Simulation summary

- the gas-phase abstraction Co(Me-amd)2 + H → Co(CH3NC(CH3)NCH2)(Me-amd) + H2, Me-amd: N,N'-dimethylacetamidinate: PBE0-D3(BJ)//ωB97X-D3(BJ) (remark: the same calculation in ωB97M-V missed its lab check on activation energies; spin-contaminated; part of the path wasn't followed, so the barrier may be higher) ΔH‡ (298 K, triplet path, vs. separated reactants) -31.8 kJ/mol
- the gas-phase ligand exchange WO(C2H5)F3 + Zn(C2H5)2 → WO(C2H5)2F2 + Zn(C2H5)F: ωB97M-V//ωB97X-D3(BJ) (remark: not checked against measurements; the saddle lies below the separated products) activation enthalpy at 298 K relative to the separated reactants on the singlet surface -5.0 kJ/mol
- gas-phase protolysis Ru(acac)2(CO)2 + N2H4 → Ru(NH2NH)(acac)(CO)2 + Hacac, Hacac: acetylacetone (enol), acac: acetylacetonate: ωB97M-V//ωB97X-D3(BJ) (remark: this method missed its lab check on activation energies) activation enthalpy at 298 K relative to the separated reactants on the singlet surface 82.2 kJ/mol
- formation of PtH(CH3)3(CO)2 from Pt(CH3)2(CO)2 and CH4 by gas-phase oxidative addition: PBE0-D3(BJ)//ωB97X-D3(BJ) (remark: the same calculation in ωB97M-V missed its lab check on activation energies) activation enthalpy at 298 K relative to the separated reactants on the singlet surface 225.3 kJ/mol
- gas-phase reaction MoCp2 + SiH3NHSiH3 → MoH(N(SiH3)2)Cp2, second reactant: a molecular model of an imide bridge; surface modeled: silicon nitride: PBE0-D3(BJ)//ωB97X-D3(BJ) (remark: not checked against measurements) ΔH‡ (298 K, triplet path, vs. separated reactants) 114.9 kJ/mol
- gas-phase ligand exchange Ti(CH3)2CpCl + Al(CH3)3 → Ti(CH3)3Cp + Al(CH3)2Cl: PBE0-D3(BJ)//ωB97X-D3(BJ) (remark: not checked against measurements; the saddle lies below the separated products) activation enthalpy at 298 K relative to the separated reactants on the singlet surface -32.3 kJ/mol
- the gas-phase protolysis RuF5 + CH3CH2OH → Ru(CH3CH2O)F4 + HF: PW6B95-D3(BJ)//ωB97X-D3(BJ) (remark: the same calculation in ωB97M-V missed its lab check on activation energies; the saddle lies below the separated products) quartet-path enthalpy barrier at 298 K measured from the separated reactants -89.5 kJ/mol
- the gas-phase protolysis Ni(CH2CHCH2)2 + HI → Ni(CH2CHCH2)I + CH3CHCH2: PBE0-D3(BJ)//ωB97X-D3(BJ) (remark: the same calculation in ωB97M-V missed its lab check on activation energies) activation enthalpy at 298 K relative to the separated reactants on the singlet surface -0.6 kJ/mol
- exchange reaction ZrH2F2(g) + SiH4(g) → ZrH3F(g) + SiH3F(g): PBE0-D3(BJ)//ωB97X-D3(BJ) (remark: not checked against measurements; the saddle lies below the separated products) activation enthalpy at 298 K relative to the separated reactants on the singlet surface 92.8 kJ/mol
- protolysis reaction Al(CH3)2Cl(g) + HN(CH3)2(g) → Al(N(CH3)2)(CH3)Cl(g) + CH4(g): r2SCAN-D4//ωB97X-D3(BJ) (remark: the same calculation in ωB97M-V missed its lab check on activation energies) activation enthalpy at 298 K relative to the separated reactants on the singlet surface -11.7 kJ/mol
- the gas-phase protolysis SnCl4 + CH3SH → Sn(CH3S)Cl3 + HCl: PBE0-D3(BJ)//ωB97X-D3(BJ) (remark: the same calculation in ωB97M-V missed its lab check on activation energies) activation enthalpy at 298 K relative to the separated reactants on the singlet surface 32.0 kJ/mol
- protolysis reaction PtF6(g) + (CH3)3CNH2(g) → Pt((CH3)3CNH)F5(g) + HF(g): PBE0-D3(BJ)//ωB97X-D3(BJ) (remark: the same calculation in ωB97M-V missed its lab check on activation energies; strong spin-orbit coupling is left out) ΔH‡ (298 K, triplet path, vs. separated reactants) -78.5 kJ/mol
- gas-phase reaction W(CH3O)F5 + CH3OH → W(CH3O)2F4 + HF: CCSD(T)//ωB97X-D3(BJ) (remark: the same calculation in ωB97M-V missed its lab check on activation energies; its basis overbinds saddles with such heavy atoms, so the barrier is probably too low) activation enthalpy at 298 K relative to the separated reactants on the singlet surface 44.2 kJ/mol
- gas-phase abstraction NbH3Cp2 + NH2 → NbH2Cp2 + NH3: PBE0-D3(BJ)//ωB97X-D3(BJ) (remark: the same calculation in ωB97M-V missed its lab check on activation energies) activation enthalpy at 298 K relative to the separated reactants on the doublet surface -15.9 kJ/mol
- gas-phase reaction WO(OH)F3 + H2O → WO(OH)2F2 + HF: ωB97M-V//ωB97X-D3(BJ) (remark: this method missed its lab check on activation energies; the saddle lies below the separated products) activation enthalpy at 298 K relative to the separated reactants on the singlet surface 0.2 kJ/mol
- gas-phase reaction SiH2I2 + HBr → SiH2BrI + HI: CCSD(T)//ωB97X-D3(BJ) (remark: the same calculation in ωB97M-V missed its lab check on activation energies; its basis overbinds saddles with such heavy atoms, so the barrier is probably too low) activation enthalpy at 298 K relative to the separated reactants on the singlet surface 147.4 kJ/mol
- gas-phase oxygen transfer TaHCp2 + N2O → TaH(O)Cp2 + N2: r2SCAN-D4//ωB97X-D3(BJ) (remark: the same calculation in ωB97M-V missed its lab check on activation energies; strong spin-orbit coupling is left out; a far lower saddle may exist) ΔH‡ (298 K, triplet path, vs. separated reactants) 28.9 kJ/mol
- the gas-phase protolysis RuF5 + (CH3)3CNH2 → Ru((CH3)3CNH)F4 + HF: r2SCAN-D4//ωB97X-D3(BJ) (remark: the same calculation in ωB97M-V missed its lab check on activation energies; spin-contaminated) activation enthalpy at 298 K relative to the separated reactants on the doublet surface -37.6 kJ/mol
- gas-phase reaction IrCl(CO)3 + HI → IrI(CO)3 + HCl: CCSD(T)//ωB97X-D3(BJ) (remark: the same calculation in ωB97M-V missed its lab check on activation energies; its basis overbinds saddles with such heavy atoms, so the barrier is probably too low) activation enthalpy at 298 K relative to the separated reactants on the singlet surface 19.4 kJ/mol
- the gas-phase protolysis MoCl4 + CH3SH → Mo(CH3S)Cl3 + HCl: PW6B95-D3(BJ)//ωB97X-D3(BJ) (remark: the same calculation in ωB97M-V missed its lab check on activation energies) ΔH‡ (298 K, triplet path, vs. separated reactants) 20.4 kJ/mol
- gas-phase reaction Ta(CH3O)5 + N2H4 → Ta(NH2NH)(CH3O)4 + CH3OH: ωB97M-V//ωB97X-D3(BJ) (remark: this method missed its lab check on activation energies; the saddle lies below the separated products) activation enthalpy at 298 K relative to the separated reactants on the singlet surface 6.5 kJ/mol
- gas-phase protolysis Ni(CH2CHCH2)2 + CH3C(O)OH → Ni(CH2CHCH2)(CH3C(O)O) + CH3CHCH2: PBE0-D3(BJ)//ωB97X-D3(BJ) (remark: the same calculation in ωB97M-V missed its lab check on activation energies) activation enthalpy at 298 K relative to the separated reactants on the singlet surface 31.4 kJ/mol
- the gas-phase ligand exchange RuF5 + SiH(CH3)3 → RuHF4 + SiF(CH3)3: r2SCAN-D4//ωB97X-D3(BJ) (remark: not checked against measurements) quartet-path enthalpy barrier at 298 K measured from the separated reactants -99.7 kJ/mol
- the gas-phase abstraction Rh(EtCp)(chd) + OH → Rh(cyclo[CH2CHCHCHCHCH])(EtCp) + H2O, chd: 1,3-cyclohexadiene: PBE0-D3(BJ)//ωB97X-D3(BJ) (remark: the same calculation in ωB97M-V missed its lab check on activation energies; part of the path wasn't followed, so the barrier may be higher) activation enthalpy at 298 K relative to the separated reactants on the doublet surface -74.3 kJ/mol